DFT results

Compound	System	Method	Remark	Harmonic Gibbs free energy of adsorption at 10 Pa and 200 °C [eV]	Harmonic Gibbs free energy of adsorption at 10 Pa and 300 °C [eV]	Harmonic Gibbs free energy of adsorption at 10 Pa and 400 °C [eV]
CH₂CCHC(CH₂)OH adsorbed on the (010) surface of NiSi with mixed Ni/Si termination (lattice parameters b < a < c)	-	optB88-vdW//rev-vdW-DF2	the same calculation in rev-vdW-DF2 missed its lab check on binding energies	-1.83	-1.52	-1.20
PH₃* on Al-terminated Ni₂Al₃(101̄1)	-	rev-vdW-DF2	this method missed its lab check on binding energies	0.37	0.59	0.80
HCl adsorbed on the Al/Ru-terminated RuAl(110) surface	-	rev-vdW-DF2	this method missed its lab check on binding energies	0.59	0.78	0.98
SiCl₃I adsorbed on the Co/Si-terminated CoSi₂(110) surface	-	rev-vdW-DF2	this method missed its lab check on binding energies	0.58	0.83	1.08
Al(Me-amd)(CH₃)₂ on the Al-terminated NiAl(100) surface	Me-amd: N,N'-dimethylacetamidinate	optB88-vdW//rev-vdW-DF2	the same calculation in rev-vdW-DF2 missed its lab check on binding energies; some starts fell apart, so it may be short-lived	-1.42	-1.06	-0.70
Al(CH3CH(CH2)CH3)2Cl adsorbed on Al/Cu-terminated η2-CuAl(001) (axes b < c < a)	-	rev-vdW-DF2	this method missed its lab check on binding energies	-0.53	-0.23	0.07